Relaxed structures from a DFT study of Sc on Al's site in AlAs (F-43m)

They can include metastable forms and reference structures, such as a clean host or a free molecule. Learned potentials proposed many of the starting structures, and made any amorphous part.

A periodic cell (Al127As128Sc), relaxed in HSE06:
256
Lattice="-11.3653 11.3653 11.3653 11.3653 -11.3653 11.3653 11.3653 11.3653 -11.3653" pbc="T T T"
Al 11.363 8.525 -8.525
Al 8.523 11.365 -8.524
As 7.102 7.112 -7.095
As 9.944 9.945 -7.103
As 7.103 12.785 -7.103
Al 5.683 5.684 -5.681
Al 11.363 5.682 -5.682
Al 8.524 8.529 -5.677
Al 14.2 8.521 -5.685
Al 5.682 11.366 -5.683
Al 8.523 14.202 -5.678
As 7.103 4.262 -4.262
As 4.262 7.103 -4.262
As 9.944 7.104 -4.261
As 15.603 7.08 -4.266
As 7.101 9.947 -4.26
As 4.261 12.786 -4.262
Al 17.047 2.842 -2.841
Al 2.854 5.669 -2.843
Al 8.523 5.683 -2.841
Al 14.192 5.669 -2.84
Al 5.682 8.524 -2.841
Al 11.365 8.524 -2.841
Al 2.842 11.365 -2.841
Al 8.523 11.365 -2.841
Al 5.682 14.207 -2.841
Al 2.855 17.062 -2.84
As 1.42 1.421 -1.421
As 7.105 1.419 -1.419
As 12.785 1.42 -1.42
As 18.47 1.422 -1.423
As 4.27 4.253 -1.42
As 9.943 4.262 -1.42
As 15.626 4.261 -1.421
As 1.443 7.08 -1.416
As 7.103 7.104 -1.421
As 12.784 7.103 -1.421
As 4.261 9.944 -1.42
As 9.945 9.947 -1.423
As 1.42 12.786 -1.42
As 7.101 12.784 -1.423
As 4.263 15.628 -1.421
As 1.421 18.47 -1.421
Al 5.682 0 0.001
Al 11.365 0 0.001
Al 2.842 2.84 -0.001
Al 8.524 2.841 0.001
Al 14.207 2.841 -0.001
Al 0.002 5.677 0.003
Al 5.684 5.682 -0.001
Al 11.364 5.684 -0.002
Al 2.846 8.521 0.003
Al 8.523 8.529 -0.005
Al 0.029 11.36 0.03
Al 5.682 11.365 0
Al 2.842 14.207 0
Al 8.524 14.202 -0.005
Al -0.001 17.049 0
As 7.102 -1.421 1.421
As 12.786 -1.42 1.42
As 18.469 -1.421 1.42
As -1.422 1.421 1.42
As 4.261 1.42 1.42
As 9.944 1.421 1.421
As 15.635 1.421 1.412
As 1.423 4.258 1.423
As 7.103 4.262 1.42
As 12.788 4.265 1.417
As -1.417 7.08 1.444
As 4.265 7.101 1.423
As 9.945 7.112 1.412
As 1.444 9.94 1.444
As 7.103 9.945 1.42
As -1.421 12.786 1.421
As 4.262 12.786 1.421
As 1.419 15.626 1.42
As 7.102 15.619 1.412
As -1.421 18.469 1.421
As 4.259 18.466 1.417
As 1.412 21.309 1.412
Al 11.365 -2.841 2.84
Al 17.048 -2.84 2.843
Al 2.827 0.001 2.828
Al 8.524 0 2.841
Al 14.22 -0.001 2.828
Al -0.001 2.84 2.843
Al 5.682 2.841 2.84
Al 11.368 2.844 2.836
Al 17.049 2.841 2.84
Al 2.842 5.681 2.843
Al 8.522 5.697 2.828
Al 14.208 5.684 2.84
Al 0.002 8.521 2.847
Al 5.684 8.525 2.843
Al 11.364 8.526 2.84
Al -2.842 11.365 2.842
Al 8.523 11.365 2.841
Al -0.001 14.207 2.843
Al 5.683 14.205 2.84
Al 2.839 17.047 2.84
Al -2.843 5.669 2.855
Al 2.855 11.367 2.855
Al -2.84 17.062 2.855
As 4.238 -1.425 4.239
As 12.809 1.425 4.239
As 9.948 4.286 4.239
As 12.784 -4.261 4.263
As 9.945 -1.421 4.262
As 15.628 -1.42 4.262
As 1.419 1.42 4.262
As 7.103 1.421 4.262
As -1.42 4.253 4.271
As 4.262 4.261 4.263
As 15.631 4.265 4.26
As -4.262 7.103 4.263
As 1.423 7.101 4.266
As 7.103 7.104 4.262
As 12.788 7.107 4.26
As -1.421 9.944 4.262
As 4.27 9.944 4.271
As 9.943 9.945 4.263
As -4.263 12.786 4.262
As 1.42 12.786 4.263
As 7.104 12.786 4.263
As -1.421 15.628 4.263
As 4.259 15.623 4.26
As 1.416 18.466 4.26
Al 11.365 -5.684 5.683
Al 8.518 -2.871 5.653
Al 14.207 -2.841 5.683
Al 0 0 5.683
Al 5.653 -0.005 5.653
Al 11.395 0.005 5.653
Al 2.84 2.841 5.683
Al 14.212 2.844 5.68
Al 8.529 2.871 5.653
Al -5.682 5.684 5.683
Al -0.001 5.682 5.684
Al 5.682 5.684 5.683
Al 11.368 5.688 5.68
Al -2.842 8.524 5.682
Al 2.842 8.525 5.684
Al 8.524 8.524 5.683
Al -5.683 11.366 5.682
Al -0.001 11.365 5.682
Al 5.687 11.366 5.688
Al 11.36 11.365 5.688
Al -2.842 14.207 5.682
Al 2.84 14.205 5.684
Al 5.679 17.042 5.68
As 7.022 -1.502 7.023
As 10.026 1.502 7.021
As 7.102 -7.103 7.103
As 12.786 -7.104 7.104
As 9.945 -4.262 7.103
As 1.42 -1.421 7.103
As 12.786 -1.421 7.103
As -1.42 1.418 7.106
As 4.261 1.421 7.103
As -4.263 4.262 7.104
As 1.419 4.262 7.104
As 7.102 4.262 7.103
As 12.809 4.285 7.099
As -7.095 7.112 7.103
As -1.422 7.104 7.103
As 4.261 7.104 7.104
As 9.945 7.103 7.103
As -4.26 9.947 7.102
As 1.42 9.945 7.103
As 7.105 9.943 7.106
As -7.103 12.785 7.103
As -1.423 12.784 7.102
As 4.262 12.786 7.104
As 1.412 15.619 7.103
Al 11.365 -8.523 8.524
Al 8.523 -5.683 8.524
Al 5.652 -2.871 8.519
Al 11.394 -2.871 8.529
Al 2.84 0 8.524
Sc 8.524 0.001 8.524
Al 0 2.841 8.524
Al 5.652 2.871 8.529
Al 11.395 2.871 8.519
Al -2.842 5.683 8.524
Al 2.827 5.696 8.523
Al 8.524 5.683 8.524
Al -5.678 8.529 8.525
Al -0.006 8.529 8.523
Al 5.682 8.524 8.524
Al 11.365 8.524 8.524
Al -8.524 11.365 8.524
Al -2.842 11.365 8.524
Al 2.841 11.365 8.524
Al 8.523 11.365 8.524
Al -5.678 14.202 8.523
Al -0.006 14.202 8.525
As 9.944 -7.103 9.945
As 7.102 -4.262 9.945
As 4.261 -1.421 9.945
As 1.42 1.421 9.945
As -1.421 4.262 9.944
As 4.238 4.285 9.949
As 9.945 4.262 9.945
As -4.262 7.104 9.945
As 1.412 7.112 9.945
As 7.102 7.103 9.945
As -7.103 9.945 9.945
As -1.423 9.947 9.946
As 4.262 9.944 9.944
As 9.942 9.943 9.943
As 10.026 -1.502 10.026
As 7.021 1.502 10.026
Al 8.524 -8.524 11.366
Al 5.682 -5.684 11.365
Al 8.529 -2.871 11.395
Al 2.84 -2.841 11.365
Al 0 0 11.366
Al 5.652 0.005 11.395
Al 2.835 2.844 11.368
Al 8.518 2.871 11.395
Al -5.682 5.682 11.364
Al -0.002 5.684 11.365
Al 5.679 5.688 11.368
Al -8.526 8.525 11.364
Al -2.842 8.524 11.366
Al 2.84 8.526 11.365
Al 8.523 8.524 11.366
Al 5.687 11.364 11.36
Al 11.36 11.366 11.36
As 7.103 -7.104 12.786
As 4.262 -4.261 12.785
As 1.419 -1.42 12.786
As 7.102 -1.421 12.786
As -1.421 1.42 12.786
As 4.238 1.425 12.809
As 1.416 4.264 12.789
As 7.099 4.285 12.809
As -1.421 7.103 12.785
As 4.259 7.107 12.789
Al 5.682 -2.841 14.208
Al 2.827 -0.001 14.22
Al -0.002 2.841 14.208
Al 5.679 2.844 14.212
Al -2.84 5.669 14.193
Al 2.839 5.684 14.208
Al -5.686 8.521 14.201
As 4.261 -1.42 15.628
As 1.412 1.421 15.636
As -1.421 4.261 15.627
As 4.259 4.264 15.631
As -4.267 7.08 15.604
Al 2.842 -2.84 17.049
Al -2.842 2.842 17.048
Al 2.84 2.841 17.05
As 1.42 -1.421 18.469
As -1.423 1.422 18.471

A periodic cell (Al127As128Sc), relaxed in DD-r2SCAN (12.1% exact exchange):
256
Lattice="-11.3351 11.3351 11.3351 11.3351 -11.3351 11.3351 11.3351 11.3351 -11.3351" pbc="T T T"
Al 11.333 8.502 -8.502
Al 8.501 11.335 -8.501
As 7.083 7.093 -7.076
As 9.918 9.919 -7.084
As 7.084 12.751 -7.084
Al 5.668 5.669 -5.666
Al 11.333 5.666 -5.667
Al 8.501 8.506 -5.662
Al 14.163 8.498 -5.67
Al 5.667 11.335 -5.668
Al 8.5 14.164 -5.662
As 7.085 4.25 -4.251
As 4.251 7.084 -4.25
As 15.562 7.061 -4.255
As 4.25 12.752 -4.251
As 9.918 7.085 -4.25
As 7.083 9.92 -4.248
Al 17.002 2.834 -2.834
Al 2.847 5.654 -2.835
Al 8.501 5.668 -2.834
Al 14.155 5.654 -2.832
Al 5.667 8.501 -2.833
Al 11.335 8.501 -2.834
Al 2.834 11.335 -2.834
Al 8.501 11.335 -2.833
Al 5.667 14.169 -2.834
Al 2.847 17.017 -2.832
As 1.416 1.417 -1.417
As 7.086 1.415 -1.416
As 12.751 1.416 -1.417
As 18.421 1.418 -1.419
As 4.259 4.242 -1.416
As 15.585 4.25 -1.417
As 9.917 4.25 -1.417
As 1.44 7.061 -1.412
As 7.084 7.085 -1.417
As 12.75 7.084 -1.417
As 4.25 9.918 -1.416
As 9.919 9.92 -1.419
As 7.083 12.75 -1.419
As 1.417 12.752 -1.417
As 4.251 15.586 -1.417
As 1.417 18.421 -1.417
Al 5.667 0 0.001
Al 11.335 0 0
Al 2.834 2.832 0
Al 8.501 2.834 0.001
Al 14.17 2.833 -0.001
Al 0.002 5.662 0.003
Al 5.668 5.667 0
Al 11.334 5.669 -0.001
Al 2.839 8.499 0.003
Al 8.5 8.506 -0.005
Al 0.029 11.33 0.03
Al 5.666 11.335 0.001
Al 2.834 14.169 0
Al 8.502 14.164 -0.005
Al -0.001 17.004 0
As 7.084 -1.417 1.417
As 12.752 -1.417 1.416
As 18.419 -1.417 1.417
As -1.418 1.417 1.417
As 4.25 1.417 1.416
As 9.918 1.417 1.417
As 15.594 1.418 1.408
As 1.419 4.247 1.42
As 7.084 4.251 1.416
As 12.754 4.253 1.413
As -1.413 7.061 1.441
As 4.254 7.082 1.42
As 9.918 7.093 1.409
As 1.439 9.914 1.441
As 7.084 9.919 1.417
As -1.417 12.752 1.417
As 4.251 12.752 1.417
As 1.415 15.585 1.416
As 7.083 15.577 1.408
As -1.418 18.42 1.417
As 4.248 18.417 1.413
As 1.408 21.252 1.409
Al 11.335 -2.834 2.832
Al 17.003 -2.833 2.835
Al 2.82 0.001 2.82
Al 8.501 0 2.833
Al 14.182 -0.002 2.82
Al -0.001 2.832 2.835
Al 5.667 2.834 2.833
Al 11.338 2.836 2.828
Al 17.004 2.833 2.833
Al -2.836 5.654 2.848
Al 2.834 5.666 2.835
Al 8.499 5.681 2.82
Al 14.17 5.669 2.833
Al 0.002 8.499 2.84
Al 5.668 8.502 2.835
Al 11.334 8.503 2.833
Al -2.835 11.335 2.834
Al 2.847 11.337 2.848
Al 8.501 11.335 2.834
Al -0.001 14.169 2.835
Al 5.668 14.167 2.833
Al -2.833 17.016 2.847
Al 2.832 17.001 2.833
As 4.227 -1.421 4.228
As 12.775 1.421 4.227
As 9.922 4.274 4.227
As 15.589 4.253 4.248
As 12.754 7.088 4.248
As 4.248 15.582 4.248
As 1.413 18.417 4.248
As 12.751 -4.25 4.252
As 9.918 -1.418 4.25
As 15.586 -1.417 4.25
As 1.416 1.416 4.25
As 7.084 1.417 4.25
As -1.417 4.242 4.26
As 4.251 4.25 4.252
As -4.251 7.084 4.252
As 1.419 7.082 4.255
As 7.084 7.085 4.25
As -1.417 9.918 4.251
As 4.258 9.918 4.259
As 9.917 9.918 4.251
As -4.252 12.752 4.251
As 1.416 12.752 4.252
As 7.084 12.752 4.251
As -1.418 15.586 4.252
Al 8.496 -2.864 5.638
Al 5.638 -0.005 5.638
Al 11.364 0.005 5.638
Al 8.506 2.864 5.638
Al 11.335 -5.669 5.668
Al 14.17 -2.834 5.667
Al 0 -0.001 5.668
Al 2.832 2.833 5.668
Al 14.174 2.837 5.665
Al -5.667 5.669 5.669
Al -0.001 5.666 5.669
Al 5.667 5.669 5.668
Al 11.337 5.673 5.665
Al -2.834 8.501 5.668
Al 2.834 8.502 5.669
Al 8.501 8.501 5.668
Al -5.668 11.335 5.668
Al -0.001 11.335 5.667
Al 5.672 11.336 5.673
Al 11.329 11.334 5.673
Al -2.835 14.169 5.667
Al 2.832 14.168 5.668
Al 5.664 16.997 5.665
As 7.004 -1.498 7.004
As 9.999 1.498 7.002
As 7.084 -7.084 7.084
As 12.752 -7.086 7.085
As 9.918 -4.251 7.084
As 1.417 -1.417 7.084
As 12.752 -1.417 7.084
As -1.416 1.414 7.087
As 4.25 1.417 7.084
As -4.251 4.25 7.086
As 1.415 4.25 7.085
As 7.084 4.251 7.084
As 12.775 4.274 7.08
As -7.077 7.093 7.084
As -1.418 7.085 7.084
As 4.249 7.085 7.084
As 9.918 7.084 7.084
As -4.249 9.921 7.083
As 1.416 9.919 7.084
As 7.086 9.917 7.087
As -7.085 12.751 7.085
As -1.42 12.75 7.083
As 4.251 12.752 7.085
As 1.408 15.577 7.084
Al 11.335 -8.501 8.502
Al 8.501 -5.668 8.502
Al 5.638 -2.863 8.496
Al 11.364 -2.864 8.507
Al 2.833 0 8.501
Sc 8.502 0 8.501
Al 0 2.833 8.502
Al 5.637 2.863 8.506
Al 11.364 2.863 8.496
Al -2.834 5.667 8.501
Al 2.819 5.681 8.5
Al 8.501 5.668 8.501
Al -5.663 8.506 8.502
Al -0.005 8.506 8.501
Al 5.667 8.501 8.501
Al 11.335 8.501 8.502
Al -8.502 11.335 8.502
Al -2.834 11.335 8.501
Al 2.833 11.335 8.501
Al 8.501 11.335 8.502
Al -5.663 14.164 8.501
Al -0.005 14.164 8.502
As 9.918 -7.084 9.919
As 7.084 -4.251 9.919
As 4.25 -1.418 9.919
As 1.417 1.417 9.919
As -1.417 4.25 9.918
As 4.227 4.274 9.922
As 9.918 4.251 9.918
As -4.25 7.085 9.918
As 1.408 7.093 9.919
As 7.084 7.084 9.918
As -7.085 9.919 9.919
As -1.42 9.92 9.919
As 4.25 9.918 9.917
As 9.915 9.917 9.916
As 9.999 -1.498 10
As 7.003 1.498 9.999
Al 8.501 -8.501 11.336
Al 5.667 -5.668 11.336
Al 2.832 -2.834 11.335
Al 0 0 11.336
Al 2.828 2.836 11.338
Al -5.667 5.667 11.334
Al -0.002 5.668 11.334
Al 5.664 5.673 11.338
Al -8.503 8.502 11.334
Al -2.834 8.501 11.335
Al 2.832 8.502 11.334
Al 8.5 8.501 11.335
Al 5.672 11.334 11.33
Al 11.33 11.336 11.331
Al 8.506 -2.863 11.365
Al 5.637 0.005 11.365
Al 8.495 2.863 11.364
As 7.084 -7.085 12.753
As 4.251 -4.25 12.751
As 1.415 -1.417 12.753
As 7.083 -1.417 12.752
As -1.417 1.416 12.752
As 4.227 1.421 12.775
As 1.413 4.253 12.755
As 7.08 4.274 12.775
As -1.417 7.084 12.751
As 4.248 7.088 12.754
Al 5.667 -2.834 14.17
Al 2.82 -0.002 14.183
Al -0.002 2.833 14.17
Al 5.664 2.837 14.174
Al -2.833 5.654 14.155
Al 2.832 5.669 14.17
Al -5.67 8.498 14.164
As 4.25 -1.417 15.587
As 1.408 1.417 15.595
As -1.418 4.25 15.585
As 4.248 4.253 15.59
As -4.255 7.061 15.563
Al 2.834 -2.832 17.004
Al -2.835 2.834 17.003
Al 2.832 2.833 17.004
As 1.416 -1.417 18.421
As -1.42 1.418 18.422

A periodic cell (Al127As128Sc), relaxed in r2SCAN:
256
Lattice="-11.3575 11.3575 11.3575 11.3575 -11.3575 11.3575 11.3575 11.3575 -11.3575" pbc="T T T"
Al 11.355 8.519 -8.519
Al 8.518 11.357 -8.518
As 7.097 7.107 -7.09
As 9.937 9.939 -7.098
As 7.098 12.776 -7.098
Al 5.679 5.68 -5.677
Al 11.355 5.678 -5.678
Al 8.518 8.523 -5.674
Al 14.191 8.515 -5.682
Al 5.678 11.358 -5.679
Al 8.517 14.192 -5.674
As 7.099 4.259 -4.259
As 4.259 7.098 -4.259
As 9.937 7.099 -4.258
As 15.593 7.076 -4.263
As 7.097 9.94 -4.257
As 4.258 12.778 -4.259
Al 17.036 2.84 -2.839
Al 2.852 5.665 -2.841
Al 8.518 5.679 -2.839
Al 14.183 5.665 -2.838
Al 5.678 8.518 -2.839
Al 11.357 8.518 -2.839
Al 2.839 11.357 -2.839
Al 8.518 11.357 -2.839
Al 5.678 14.197 -2.839
Al 2.852 17.05 -2.838
As 1.419 1.42 -1.42
As 7.1 1.417 -1.418
As 12.776 1.419 -1.419
As 18.458 1.421 -1.422
As 4.267 4.251 -1.419
As 9.937 4.259 -1.419
As 15.616 4.258 -1.42
As 1.442 7.076 -1.415
As 7.098 7.099 -1.42
As 12.776 7.098 -1.42
As 4.258 9.937 -1.419
As 9.939 9.94 -1.422
As 1.419 12.778 -1.419
As 7.097 12.775 -1.422
As 4.26 15.617 -1.42
As 1.42 18.457 -1.42
Al 5.678 0 0.001
Al 11.357 0 0.001
Al 2.84 2.838 -0.001
Al 8.518 2.839 0.001
Al 14.198 2.839 -0.001
Al 0.002 5.673 0.003
Al 5.68 5.678 -0.001
Al 11.356 5.68 -0.001
Al 2.844 8.515 0.003
Al 8.517 8.523 -0.005
Al 0.028 11.352 0.029
Al 5.678 11.357 0
Al 2.84 14.197 0
Al 8.518 14.192 -0.005
Al -0.001 17.037 0
As 7.098 -1.42 1.42
As 12.777 -1.42 1.419
As 18.456 -1.42 1.419
As -1.421 1.42 1.419
As 4.258 1.419 1.419
As 9.938 1.42 1.42
As 15.624 1.42 1.412
As 1.422 4.255 1.422
As 7.098 4.259 1.419
As 12.779 4.262 1.416
As -1.416 7.076 1.443
As 4.262 7.096 1.422
As 9.938 7.107 1.412
As 1.442 9.934 1.443
As 7.098 9.939 1.419
As -1.42 12.778 1.42
As 4.259 12.777 1.42
As 1.418 15.616 1.419
As 7.097 15.608 1.412
As -1.42 18.457 1.42
As 4.256 18.453 1.416
As 1.411 21.295 1.412
Al 11.357 -2.839 2.838
Al 17.036 -2.838 2.841
Al 2.826 0.001 2.826
Al 8.518 0 2.839
Al 14.21 -0.001 2.826
Al -0.001 2.838 2.841
Al 5.678 2.839 2.838
Al 11.36 2.842 2.834
Al 17.037 2.839 2.838
Al 2.84 5.677 2.841
Al 8.516 5.692 2.826
Al 14.198 5.68 2.838
Al 0.002 8.515 2.845
Al 5.68 8.519 2.841
Al 11.356 8.52 2.838
Al -2.84 11.357 2.84
Al 8.518 11.357 2.84
Al -0.001 14.197 2.841
Al 5.679 14.195 2.838
Al 2.837 17.035 2.838
Al -2.841 5.665 2.853
Al 2.852 11.359 2.853
Al -2.838 17.05 2.853
As 4.236 -1.424 4.236
As 12.8 1.424 4.236
As 9.942 4.282 4.236
As 12.776 -4.258 4.26
As 9.938 -1.42 4.259
As 15.617 -1.42 4.259
As 1.418 1.419 4.259
As 7.098 1.42 4.259
As -1.42 4.251 4.268
As 4.26 4.258 4.26
As 15.62 4.262 4.257
As -4.259 7.098 4.26
As 1.422 7.096 4.263
As 7.098 7.099 4.259
As 12.779 7.102 4.257
As -1.42 9.937 4.259
As 4.267 9.937 4.268
As 9.937 9.938 4.26
As -4.26 12.778 4.259
As 1.42 12.777 4.26
As 7.099 12.777 4.26
As -1.42 15.617 4.26
As 4.256 15.613 4.257
As 1.415 18.453 4.257
Al 11.357 -5.68 5.679
Al 8.512 -2.868 5.65
Al 14.198 -2.839 5.679
Al 0 0 5.679
Al 5.65 -0.006 5.65
Al 11.386 0.006 5.65
Al 2.838 2.839 5.679
Al 14.202 2.842 5.676
Al 8.523 2.868 5.65
Al -5.678 5.68 5.68
Al -0.001 5.678 5.681
Al 5.678 5.68 5.679
Al 11.36 5.684 5.676
Al -2.84 8.518 5.678
Al 2.84 8.519 5.681
Al 8.518 8.518 5.679
Al -5.679 11.358 5.678
Al 0 11.357 5.678
Al 5.683 11.358 5.684
Al 11.352 11.357 5.684
Al -2.84 14.197 5.678
Al 2.838 14.195 5.68
Al 5.675 17.031 5.676
As 7.018 -1.5 7.019
As 10.017 1.5 7.019
As 7.098 -7.098 7.098
As 12.777 -7.099 7.099
As 9.938 -4.259 7.098
As 1.42 -1.42 7.098
As 12.777 -1.42 7.098
As -1.419 1.417 7.101
As 4.258 1.42 7.098
As -4.26 4.259 7.099
As 1.418 4.259 7.099
As 7.097 4.259 7.098
As 12.8 4.282 7.094
As -7.091 7.107 7.098
As -1.421 7.099 7.098
As 4.258 7.099 7.099
As 9.938 7.098 7.098
As -4.257 9.94 7.097
As 1.419 9.939 7.098
As 7.1 9.937 7.101
As -7.099 12.776 7.098
As -1.422 12.775 7.097
As 4.259 12.777 7.099
As 1.411 15.608 7.098
Al 11.357 -8.518 8.519
Al 8.518 -5.679 8.518
Al 5.65 -2.868 8.513
Al 11.386 -2.868 8.524
Al 2.838 0 8.518
Sc 8.518 0 8.518
Al 0 2.839 8.519
Al 5.649 2.868 8.524
Al 11.386 2.868 8.513
Al -2.84 5.679 8.518
Al 2.825 5.692 8.517
Al 8.518 5.679 8.518
Al -5.674 8.523 8.519
Al -0.005 8.523 8.518
Al 5.678 8.518 8.518
Al 11.357 8.518 8.518
Al -8.519 11.357 8.518
Al -2.84 11.357 8.518
Al 2.839 11.357 8.518
Al 8.518 11.357 8.518
Al -5.674 14.192 8.518
Al -0.005 14.192 8.519
As 9.938 -7.098 9.938
As 7.098 -4.259 9.938
As 4.258 -1.42 9.938
As 1.42 1.42 9.938
As -1.42 4.259 9.937
As 4.236 4.282 9.942
As 9.938 4.259 9.938
As -4.259 7.099 9.938
As 1.411 7.107 9.939
As 7.098 7.098 9.938
As -7.099 9.939 9.938
As -1.422 9.94 9.939
As 4.259 9.938 9.937
As 9.935 9.937 9.936
As 10.017 -1.5 10.018
As 7.018 1.5 10.018
Al 8.518 -8.518 11.358
Al 5.678 -5.68 11.358
Al 8.523 -2.868 11.386
Al 2.838 -2.839 11.358
Al 0 0 11.358
Al 5.65 0.006 11.386
Al 2.833 2.842 11.361
Al 8.512 2.868 11.386
Al -5.678 5.678 11.356
Al -0.002 5.68 11.357
Al 5.675 5.684 11.361
Al -8.52 8.519 11.356
Al -2.84 8.518 11.358
Al 2.838 8.52 11.357
Al 8.517 8.518 11.358
Al 5.683 11.357 11.353
Al 11.352 11.358 11.353
As 7.098 -7.099 12.778
As 4.26 -4.258 12.776
As 1.418 -1.42 12.778
As 7.098 -1.42 12.777
As -1.42 1.419 12.777
As 4.236 1.424 12.8
As 1.415 4.262 12.78
As 7.094 4.282 12.8
As -1.42 7.098 12.776
As 4.256 7.102 12.78
Al 5.678 -2.839 14.198
Al 2.825 -0.001 14.21
Al -0.002 2.839 14.198
Al 5.675 2.842 14.203
Al -2.838 5.665 14.184
Al 2.837 5.68 14.198
Al -5.682 8.515 14.191
As 4.258 -1.42 15.618
As 1.411 1.42 15.625
As -1.42 4.258 15.616
As 4.256 4.262 15.621
As -4.264 7.076 15.594
Al 2.84 -2.838 17.037
Al -2.84 2.84 17.036
Al 2.838 2.839 17.038
As 1.419 -1.42 18.457
As -1.422 1.421 18.458
